DFT results

crystal & space group & system & method & remark & result \\
\hline
SnTi₂HfS₈ & P2/m & neutral O interstitial (Oᵢ), cell size N_atoms = 24 & r2SCAN+D3(BJ) & - & largest shift of a host atom 0.920 Å \\
ordered PbSe₀.₄Te₀.₆(100) & I4/mmm & 4.5 Å thick layer & HSE & - & electron affinity 3.27 eV \\
Rh₂BaSi₉ & P-1 & - & HSE & - & calculated widest gap near the Fermi level 0.337 eV; calculated gap between filled and empty levels 0.337 eV \\
WNb₂TaO₈ & Imm2 & - & r2SCAN+D3(BJ) & - & density of states within about 0.4 eV of the Fermi level 0.403 states/eV per atom \\
TiHf₆N₇ & R-3 & neutral N monovacancy (V(N)) (next to 6 Hf), 28-atom supercell, elemental reference states & r2SCAN+SOC & doubtful: it includes the strain energy of another functional's geometry & defect formation energy 3.49 eV \\
Pt₂Pd₂Fe & Cm & - & HSE & - & calculated band gap 0.00 eV \\
InRu₄Sc₅(101) & P4/mmm & 12.6 Å thick layer & GGA-PBEsol & - & work function 3.73 eV \\
Mn₈Si & I4/mmm & - & GGA-PBEsol & - & density of states within about 0.2 eV of the Fermi level 1.248 states/eV per atom; shear modulus (Hill average) 105.5 GPa; Young's modulus (Hill average) 282.0 GPa; elastic constant C11 443.2 GPa; elastic constant C12 174.7 GPa; elastic constant C13 248.2 GPa \\
Mo₁₀Zr₁₀B₂C₁₃ & P1 & long dopant–dopant distance & LDA & - & density of states within about 0.4 eV of the Fermi level 0.454 states/eV per atom \\
SrAg2S2 & Fddd & Na substituting for Sr, 1 in 6 & HSE & - & calculated widest gap near the Fermi level 2.806 eV; calculated gap between filled and empty levels 0.000 eV \\
Sn₂Pb₂MgSe₅(010) & Imm2 & 12.0 Å thick layer & LAK & - & electron affinity 3.15 eV \\
RbSbTe₂(11-20) & R3m & 4.4 Å thick layer & HSE & doubtful: it includes the strain energy of another functional's geometry & surface energy 0.10 J/m² \\
Al₆RuSi₂ & P31m & neutral Si monovacancy (V(Si)), cell size N_atoms = 27 & OFR2 & - & density of states within about 0.4 eV of the Fermi level 0.373 states/eV per atom \\
GdH3 & P-3c1 & neutral Gd vacancy, 24-atom cell & GGA-PBEsol & - & mean outward shift of the defect site's first shell of neighbours 0.311 Å; largest shift of a host atom 1.873 Å \\
NiIr₂O₆(001) & P4₂/mnm & 18.5 Å thick layer & LDA & doubtful: it includes the strain energy of another functional's geometry & surface energy 3.68 J/m² \\
FeB & Cmcm & Bi incorporated on the Fe sublattice (Bi(Fe)), 1/12 substitution & r²SCAN & - & lattice constant a 3.045 Å; lattice constant b 7.776 Å; lattice constant c 2.974 Å; mean distance from the doped site to its 7 nearest neighbours 2.436 Å; change in volume per atom 9.200 % \\